Q: What does DFT-r2SCAN give for V2FeNi9 (space group P4/mmm)?
A: The net spin moment is 0.51 μB per atom.